Computed values

BaBi3O4SeBr (P4/nmm); r²SCAN; formation energy per atom: -1.55 eV per atom
rhombohedral FeCrO3 (R3c), temperature: 300; Boltzmann equation in the hybrid HSE06 (remark: without scattering by spins); HSE06 lattice thermal conductivity κ_lat at room temperature, averaged over x, y and z: 20.5 W/(m K); lowest directional lattice thermal conductivity at room temperature from the Boltzmann transport equation with HSE06: 19.86 W/(m K); ratio of largest to smallest principal lattice thermal conductivity at room temperature from the phonon Boltzmann equation at the HSE06 level: 1.10